Computed values

## the reaction Si3H8* → SiH3SiH2* + SiH3* on Ru/Si-terminated CsCl-type RuSi(110) precovered with 3.1 PF3 per nm², 0.97 nm² cell
RPBE//rev-vdW-DF2 results
remark: the saddle has no imaginary mode on a rigid slab; the barrier may be too low, as DFT didn't follow the whole path
apparent activation energy relative to the gas-phase reactant: 0.72 eV
transition-state energy relative to that on the clean surface, both referenced to the gas phase: 1.95 eV

## B(CH$_2$)(CH$_3$)$_2$ + CHF$_3$ abstraction channel of the gas-phase B(CH$_3$)$_3$ + CF$_3$ reaction
transition-state theory with Eckart tunneling on PBE0-D3(BJ)//ωB97X-D3(BJ) results
common logarithm of the high-pressure limiting rate coefficient in cm³ molecule⁻¹ s⁻¹ at 100 °C: -15.9
common logarithm of the high-pressure limiting rate coefficient in cm³ molecule⁻¹ s⁻¹ at 200 °C: -15.5
common logarithm of the high-pressure limiting rate coefficient in cm³ molecule⁻¹ s⁻¹ at 300 °C: -15.2
common logarithm of the high-pressure limiting rate coefficient in cm³ molecule⁻¹ s⁻¹ at 400 °C: -15.0

## reaction NiCp2(g) + 43/2 O3(g) → Ni(s) + 10 CO2(g) + 7/2 H2(g) + 43/2 O2(g) + 3/2 H2O(g)
ωB97M(2) with measured sublimation enthalpies results
remark: the same calculation in ωB97M-V missed its lab check
change in enthalpy on reaction, ΔH, at 298 K: -86.24 eV

## amorphous Hf$_2$Si$_2$O$_5$N$_2$ network, reaction Hf-O + NH3 → Hf-NH2 + H-O of one molecule with one Hf-O bond, reacting Hf–O bond of 2.24 Å, one selected for a low-lying TS, attacked Hf 6-fold coordinated by O, leaving O with 1 Si and 2 Hf neighbours at 98° and 142° to the bond, product state
r2SCAN+rVV10 results
remark: a learned potential made the glass; other bonds change too
internuclear distance r between the attacked hafnium and the leaving oxygen: 3.13 Å
distance between the attacked Hf and the N of the molecule: 2.39 Å
distance between the attacking molecule's nitrogen and the transferring hydrogen: 2.32 Å
distance between the leaving-group oxygen and the transferring hydrogen: 1.00 Å

## breaking of the Si-O bond in a cluster model of SiO$_2$, Si(OH)$_2$F-OSiH$_3$, on reaction with HF$_2$⁻ in the aqueous phase, 2 additional explicit water molecules, 1 M etchant, associative mechanism
r2SCAN-D4/SMD//B3LYP-D4 results
remark: this method missed its lab check
G(reactant complex) − G(separated reactants) at 25 °C: -2.5 kJ/mol
free energy of the Si–F bond-forming transition state TS1 relative to the isolated reactants at 25 °C: 18.6 kJ/mol
ΔG of the first intermediate (adduct) vs. separated reactants at 25 °C: 5.9 kJ/mol
ΔG(IM2) relative to isolated reactants (adduct, T = 25 °C): 19.8 kJ/mol
free energy of the product complex with respect to the isolated reactants at 25 °C: -8.3 kJ/mol

## AlN(0001), with NH2 on three in four of the top Al atoms and NH3 on the rest, recoil ejection of Al(NH3) from the surface, kick along the outward normal to the group Al(NH3) as a whole, which has 3 Al-N bonds to the surface and whose Al lies 2.54 Å below the highest atom, 1.00 nm² cell at 0 K, one trajectory after a recoil of 23.66 eV, the departing fragment being the kicked atoms with any ligands that hung on them, less any that have broken away
r2SCAN molecular dynamics results
height of the departing fragment above its starting position at 5.31 fs: 0.53 Å
height of the departing fragment above its starting position at 10.67 fs: 1.04 Å
height of the departing fragment above its starting position at 15.98 fs: 1.50 Å
height of the departing fragment above its starting position at 22.75 fs: 2.04 Å
height of the departing fragment above its starting position at 30.12 fs: 2.56 Å
height of the departing fragment above its starting position at 37.37 fs: 3.06 Å

## diamond cubic silicon (Fd$\bar{3}$m), Te$_{\mathrm{Si}}$-B$_{\mathrm{Si}}$ associate, charge 0, spin 1/2, about Cs symmetry, nucleus: Si with 4 Si at 2.36 Å, 5.8 Å from the atom with the most spin, mean of 2 alike
HSE06 results
remark: the cell is far too small for this state; sensitive to the k-mesh; the isotropic part lacks core polarization
²⁹Si Fermi contact term: -21.0 MHz
anisotropic HF interaction constant b for ²⁹Si (defined by A∥ = a + 2b): -0.27 MHz

## the reaction SiH3N(CH3)2* → N(CH3)2* + SiH3* on Si-terminated Mo3Si(110) precovered with 16.3 O per nm², 1.35 nm² cell
rev-vdW-DF2 results
remark: this method missed its lab check on clean surfaces' barriers; the barrier may be too high, as the path starts above the reactants' lowest state; the surface itself rearranges; counts from the reactant's rearranged layer; the top may be too high, as its layer is in a higher form than the reactant's; the search may have missed a lower arrangement of the layer; may include a further rebuilding of the surface; it binds differently on the clean surface
transition-state energy relative to that on the clean surface, both referenced to the gas phase: 0.93 eV

## SnSSe/GaSe (top/bottom) heterobilayer, AbbA CbA, SnSSe layer sequence Se-Sn-S from below, stacking order: bottom → top, anions: uppercase, in-plane lattices: strained to match
rev-vdW-DF2 with spin-orbit coupling results
remark: not checked against measurements
VB maximum position w.r.t. the vacuum above the slab (at 0.21 of the Γ→K segment): -6.243 eV
contribution of layer 1 from the bottom to the valence band maximum: 81 %
contribution of layer 2 from the bottom to the valence band maximum: 19 %
M-point conduction-band minimum (CBM) measured from the upper-surface vacuum level: -5.660 eV
layer 1 contribution to the CBM (layers counted from the bottom): 4 %
layer 2 contribution to the CBM (layers counted from the bottom): 96 %

## non-polar orthorhombic (Pbcn) HfO2 with Sr on 6.25% of the cation sites and Ta on 12.5% of the cation sites, stress-free, one quasi-random Hf26Ta4Sr2O64 cell
PBEsol results
remark: not checked against measurements
short lattice constant of the pseudocubic cell: 4.941 Å
length of the middle pseudocubic axis: 5.194 Å
longest pseudocubic axis: 5.650 Å

## HfZrO4 (Pc), La on Zr's site next to Si on Hf's site, polar orthorhombic phase, Hf and Zr in alternate (001) planes, charge -1, atom: Si with 4 O at 1.65 to 1.70 Å, part of the defect
r2SCAN results
QTAIM atomic charge of Si in the ground state: 3.18 e

## hydroxylated monoclinic HfO$_2$ ($\bar{1}$11) with terminal and bridging OH densities of 2.3 and 2.3 nm⁻² respectively, reaction O-H* + SnBr4 → O-SnBr3* + HBr (first ligand exchange), cell area 1.31 nm²
rev-vdW-DF2//r2SCAN+rVV10 results
remark: r2SCAN+rVV10 missed its lab check on barriers; a lower path may exist
E$_{act}$, referenced to an intermediate: 1.03 eV
energy of the activated complex with the isolated reactants taken as zero: -0.44 eV
E$_a$,rev from an intermediate: 1.11 eV
overall barrier for reaction and desorption, taken as the largest uphill energy difference from any earlier to any later state: 1.35 eV

## gas-phase protolysis Ti(N(CH3)2)3Cp + CH3OH → Ti(N(CH3)2)2(CH3O)Cp + HN(CH3)2
transition-state theory with Eckart tunneling on ωB97M-V//ωB97X-D3(BJ) results
remark: this method missed its lab check on rates
log10 of the per-collision reaction probability at 100 °C in the high-pressure limit: -9.6
log10 of the per-collision reaction probability at 200 °C in the high-pressure limit: -9.0
log10 of the per-collision reaction probability at 300 °C in the high-pressure limit: -8.6
log10 of the per-collision reaction probability at 400 °C in the high-pressure limit: -8.3

## layered hexagonal (held flat) AlN with In on 12.5% of the cation sites and La on 12.5% of the cation sites, stress-free, one quasi-random Al36In6La6N48 cell
r2SCAN+rVV10 results
average effective coordination number of Al: 3.9
average bond length of Al: 1.936 Å
average effective coordination number of La: 4.4
average bond length of La: 2.353 Å
average effective coordination number of In: 4.5
average bond length of In: 2.179 Å

## clean GaAs(110), reaction AsH3(g) → AsH2* + H* (dissociative adsorption; AsH2 goes to the Ga atom and H to the As atom) at two top atoms that face each other across a trough (bare Ga and bare As), 1.35 nm² cell
r2SCAN+rVV10 results
remark: this method missed its lab check on barriers
barrier height referenced to the adsorbed state: 0.44 eV
ΔE‡ measured from the infinitely separated reactants: -0.22 eV
E$_a$,rev: 0.23 eV

## reaction AlCpCl* → Al(Cp)* + Cl* on Al-terminated D023-ZrAl3(110)
harmonic transition-state theory on RPBE//rev-vdW-DF2 results
log10 k$_f$(200 °C) in s⁻¹: 12.1
log10 k$_f$(300 °C) in s⁻¹: 12.2
log10 k$_f$(400 °C) in s⁻¹: 12.3
300 °C reverse rate constant per site at unit coverages, log10(k/s⁻¹): 10.1

## interstitial H in amorphous In-Hf-Zn oxide (In:Hf:Zn = 3:1:2), 145-atom sample no. 2
DD-PBE0 results
remark: a learned potential made the glass; not checked against measurements
E$_{CBM}$ − ε(+1/-1) for the lowest-energy site at each q (hydride only at q = -1): -0.39 eV
energy of the conduction band minimum relative to the (+1/-1) transition level, between each charge state's most favourable site: -0.34 eV

## H_O in a-InMgO (In:Mg = 5:1), Fermi level at the CB minimum, reservoirs ½O$_2$ and ½H$_2$
r2SCAN results
remark: a learned potential made the glass; not checked against measurements
standard deviation of the formation energy over sites, charge state +1: 0.31 eV

## sapphire (alumina), Si$_{\mathrm{Al}}$-La$_{\mathrm{Al}}$ associate, charge 0, spin 1/2, about C1 symmetry, nucleus: La with 9 O at 2.09 to 2.97 Å, part of the defect, 2.94 Å from the atom with the most spin
HSE06 results
remark: this charge is never the stable one; the isotropic part lacks core polarization
lanthanum-139 principal hyperfine constant closest to zero: 35.8 MHz
principal ¹³⁹La hyperfine coupling of second-largest magnitude: 38.4 MHz
largest-magnitude principal value of the ¹³⁹La hyperfine tensor: 49.6 MHz

## polar Pca2_1 Hf$_{0.5}$Zr$_{0.5}$O$_2$(001) slab between the B faces of two ZrB$_2$(0001) electrodes shorted together, t$_{FE}$ = 8 cation layers, ordered alloy, ZrB$_2$ (AlB$_2$ type) strained to match the FE, single domain, abrupt electrode/FE interfaces, P = 0 for cubic fluorite
RPBE on r2SCAN+rVV10 geometries results
remark: not checked against measurements
out-of-plane electric field E$_z$ inside the film (negative if antiparallel to P): 4.4 MV/cm

## Co on Rh(111)-supported pseudomorphic bilayer Ir (one adatom)
RPBE results
remark: the same calculation in r2SCAN+rVV10 missed its lab check on metal adatoms; the added element's arrangement is assumed
adsorption energy relative to the free atom (negative = bound): -3.525 eV

## Al(CH3CH(CH2)CH3)2(Me-amd) adsorbed on Al-terminated NiAl(100), Me-amd: N,N'-dimethylacetamidinate
detailed balance with unit sticking on r2SCAN+rVV10//rev-vdW-DF2 results
remark: the same calculation in rev-vdW-DF2 missed its lab check on binding energies; some starts fell apart, so it may be short-lived
log₁₀ of the desorption rate coefficient in s⁻¹ at 200 °C: -13.3
log₁₀ of the desorption rate coefficient in s⁻¹ at 300 °C: -7.1
log₁₀ of the desorption rate coefficient in s⁻¹ at 400 °C: -2.8

## Ti(N(CH3)2)2Cl2 adsorbed on Al-terminated Al3Ti(110) precovered with 7.1 CH3 per nm², 1.4 nm² cell
optB88-vdW//rev-vdW-DF2 results
remark: the same calculation in rev-vdW-DF2 missed its lab check on clean surfaces; an adsorbed state may be short-lived; the layer has a lower arrangement that the search missed; the layer is metastable; it binds differently on the clean surface
change in adsorption energy relative to the clean surface (positive = weaker binding): 1.57 eV

## SiH$_3$Cl* → SiH$_3$* + Cl* on the Ni-terminated (100) surface of δ-Ni$_2$Si (b < a < c setting) with 2.9 PF$_3$/nm² preadsorbed, supercell area of 1.05 nm²
rev-vdW-DF2 results
remark: this method missed its lab check on clean surfaces' barriers; the layer rearranges into a higher form than its reference, and a lower one may exist; the barrier may be too high, as the path starts above the reactants' lowest state
activation energy of the reverse reaction from the separately adsorbed products: 1.06 eV

## amorphous In-Zn-O with In:Zn = 2:1, In atom (bonded to 5 O; 3.36 Å from the defect) at an O vacancy (charge 0; the missing O was bonded to 3 In; nearest metals In at 1.3 Å, In at 1.7 Å, In at 3.4 Å, Zn at 3.5 Å and In at 3.5 Å)
HSE06 on r2SCAN geometries results
remark: such values missed their lab check, which had only other elements; a learned potential made the glass; the structure isn't a minimum in HSE06; it may ionize in a larger cell; includes a lasting rearrangement of the glass
quadrupole coupling constant C_Q of ¹¹⁵In: -214 MHz

## reaction Ru(Me-amd)2(CO)2* → Ru(Me-amd)2(CO)* + CO* on Ru(10-15) precovered with 5.9 CH3 per nm², 1.69 nm² cell, Me-amd: N,N'-dimethylacetamidinate
RPBE//rev-vdW-DF2 results
remark: the saddle has no imaginary mode on a rigid slab; the layer rearranges into a higher form than its reference, and a lower one may exist; the search may have missed a lower arrangement of the layer
apparent activation energy relative to the gas-phase reactant: 3.82 eV
transition-state energy relative to that on the clean surface, both referenced to the gas phase: 5.21 eV

## breaking of the Si-O bond in a cluster model of SiO$_2$, SiF$_3$-OSiH$_3$, on reaction with OH⁻ in the aqueous phase, 4 additional explicit water molecules, 1 M etchant, associative mechanism
ωB97M-V/C-PCM//B3LYP-D4 results
remark: this method missed its lab check; the change with temperature is unreliable
log10 of the Eyring rate constant per bond (s⁻¹) at 80 °C and 1 M etchant: 2.7

## gaseous Fe(hfac)2(thf)2, from the crystal with space group Pna21, 8 formula units per primitive cell
r2SCAN on an unrelaxed geometry taken from a crystal results
energy of S = 1 above S = 2: 113 kJ/mol
energy of S = 0 above S = 2: 140 kJ/mol

## Mn-substituted 4H-SiC (P63mc, 2.78% of Si atoms replaced, dopant density 1.3×10²¹ cm⁻³), ordered array of neutral impurities on quasi-cubic (k) sites, 4 nearest-neighbor C, pure host's r2SCAN lattice, local symmetry 3m, spin-orbit coupling neglected
r2SCAN results
remark: not checked against measurements; another form is close in energy, and other methods may prefer it
calculated mean position of the lowest impurity band in the majority spin channel within the gap above E$_{VBM}$: 1.15 eV
calculated lower edge of the lowest majority-spin in-gap impurity band relative to the VBM: 0.88 eV
calculated top of the lowest majority-spin impurity band in the gap above the valence band edge: 1.60 eV
electron filling of the lowest-lying majority-spin impurity band within the bandgap: 83 %
percentage of the lowest majority-spin impurity band in the gap residing on Mn: 51 %
fraction on the neighbours of Mn of the lowest majority-spin impurity band in the gap: 24 %

## amorphous In-Ga-O with In:Ga = 1:1, O atom (bonded to 2 In and 1 Ga; 3.65 Å from the defect) at an O vacancy holding two H (charge +2; as one H on metal and a hydroxyl; the missing O was bonded to 2 In and 1 Ga; nearest metals Ga at 1.8 Å, In at 2.3 Å, In at 2.9 Å, In at 3.7 Å and Ga at 3.7 Å)
r2SCAN results
remark: such values missed their lab check; a learned potential made the glass
NQCC C_Q for ¹⁷O: 5.09 MHz
electric field gradient asymmetry parameter: 0.69

## diffusion of the pair of substitutional Cu and a vacancy on Ta sites along the (10-13) twin boundary in WC-type TaN
r2SCAN results
remark: not checked against measurements; not relaxed in its magnetic state
defect segregation energy, E$_{seg}$, from the TaN bulk to the boundary (negative for attraction): -3.14 eV

## H_O in a-SnZnO (Sn:Zn = 2:1), mean over sites, E$_F$ = E$_{CBM}$, vs. ½O$_2$ and ½H$_2$
HISS results
remark: a learned potential made the glass; not checked against measurements
defect formation energy, q = +1: 3.28 eV